## Al1 Cu1 Ti2 (P4/mmm, No. 123), +5.4% [001]/[110] shear strain
EAM (force field) results
energy relative to the unstrained structure: 6.681 meV atom⁻¹
τ<sub>shear</sub>: 2.480 GPa

## ordered Ge<sub>0.4</sub>Si<sub>0.6</sub> (R3m, No. 160), (0001) plane strained biaxially by -2.4%
MACE-MPA-0 (machine-learned potential) results
energy relative to the unstrained structure: 14.79 meV atom⁻¹
average in-plane stress (tensile positive): -4.752 GPa

## Al2 Ge1 O7 Si1 (Cm, No. 8), (001) plane strained biaxially by +0.5%
DFT-PBE results
energy relative to the unstrained structure: 0.402 meV atom⁻¹
average in-plane stress (tensile positive): 1.219 GPa

## GeSnS3Se (P3m1), -3% biaxial strain in the (0001) plane
r2SCAN+rVV10 results
energy relative to the unstrained structure: 22.64 meV atom⁻¹
average in-plane stress (tensile positive): -5.665 GPa

## ordered W<sub>0.5</sub>Mo<sub>0.5</sub>Te<sub>2</sub>, ultrathin sheet, in-plane strain: +1.2%, biaxial
DFT-PBE results
energy relative to the unstrained structure: 2.874 meV atom⁻¹
mean in-plane stress (σ<sub>xx</sub> + σ<sub>yy</sub>)/2 (negative in compression): 1.178 N/m

## WMo2 (P-3m1), +1.2% uniaxial strain along [0001]
PET-OMAD-S (machine-learned potential) results
energy relative to the unstrained structure: 1.685 meV atom⁻¹
stress along the uniaxial loading direction (positive for tension): 2.808 GPa

## GeSi2O6 (C2), -1.5% biaxial strain in the (001) plane
CHGNet 0.3.0 (machine-learned potential) results
energy relative to the unstrained structure: 1.208 meV atom⁻¹
average in-plane stress (tensile positive): -0.957 GPa

## Bi1 Li1 Mg14 O16 (P4/mmm, No. 123), (001) plane strained biaxially by +2%
DFT-PBEsol results
energy relative to the unstrained structure: 6.569 meV atom⁻¹
average in-plane stress (tensile positive): 5.307 GPa